{"compound": "TiV2CN2", "space_group": "P-3m1", "method": "HSEsol", "lowest optical-branch frequency at the BZ center (negative for an imaginary mode) [1/cm]": 176.1}
{"compound": "Sn2Ge7Si3", "space_group": "P3m1, trigonal", "method": "SG4", "lowest optical-branch frequency at the BZ center (negative for an imaginary mode) [1/cm]": 30.83}
{"compound": "Zn2MgGe3As6", "space_group": "C2, monoclinic", "method": "DFT-PBEsol", "lowest optical-branch frequency at the BZ center (negative for an imaginary mode) [1/cm]": 62.71}
{"compound": "Mo8W2NbTa", "space_group": "P-1, triclinic", "system": "+2.4% biaxial strain in the (100) plane", "method": "DFT-PBEsol", "lowest optical-branch frequency at the BZ center (negative for an imaginary mode) [1/cm]": 116.7}
{"compound": "NaBC", "space_group": "P6_3/mmc, hexagonal", "system": "+3% biaxial strain in the (0001) plane", "method": "DFT-PBEsol", "lowest optical-branch frequency at the BZ center (negative for an imaginary mode) [1/cm]": 151.5}
{"compound": "VWAuPt", "space_group": "Pmmm", "method": "DFT-PBEsol", "lowest optical-branch frequency at the BZ center (negative for an imaginary mode) [1/cm]": 73.39}
{"compound": "In3AlN2PAs", "space_group": "P1, triclinic", "system": "-2% uniaxial strain along [001]", "method": "PET-MAD-S 1.6 (machine-learned potential)", "lowest optical-branch frequency at the BZ center (negative for an imaginary mode) [1/cm]": 83.68}
{"compound": "BaGeF6", "space_group": "R-3, rhombohedral", "method": "optPBE-vdW", "lowest optical-branch frequency at the BZ center (negative for an imaginary mode) [1/cm]": 75.09}